Calculations on the scandium aluminum nitride ScAl3N4 [Amm2, orthorhombic] (P = 20 GPa) with HSE06 yield a calculated band gap of 4.08 eV.
Calculations on RbLiCdF6 [P312] with HSE03 yield a calculated band gap of 0.00 eV.
Calculations on the platinum manganese sulfide PtMnS4 [P2/m, monoclinic] with HSE12s (remark: not the ground state) yield a calculated band gap of 0.00 eV.
Calculations on TaH [Cccm] with SCAN yield a calculated band gap of 0.00 eV.
With HSE06, we obtain for intermetallic W4Nb7Mo [I4/mmm, tetragonal] a calculated band gap of 0.00 eV.
With HSE12, we obtain for LiAlF4 (lithium tetrafluoroaluminate) [Cmmm, orthorhombic] a calculated band gap of 10.83 eV.
With HSE06, we obtain for intermetallic MgY2Cu [P4mm, tetragonal] a calculated band gap of 0.00 eV.
Calculations on Au2MgSiTe4 [I-4, tetragonal] with optB88-vdW yield a calculated band gap of 0.00 eV.
With r2SCAN0, we obtain for the gallium aluminum antimonide Ga2AlSb3 [P3m1, trigonal] a calculated band gap of 1.74 eV.
Calculations on the zirconium titanium nickel silicide ZrTiNi4Si4 [Cmmm, orthorhombic] with HSE06 yield a calculated band gap of 0.00 eV.
With PBEsol, we obtain for the barium ruthenium rhodium phosphide BaRuRhP2 [I-4m2, tetragonal] a calculated band gap of 0.00 eV.
With PBEsol+DMFT, we obtain for intermetallic V2RhPt [P4/mmm, tetragonal] a calculated band gap of 0.00 eV.